Task: estimate the DD-RSH-CAM result for Ca on B's site in h-BN (space group P63/mmc) (remark: this method missed its lab check).
Answer: highest stable charge 1 e and lowest stable charge -1 e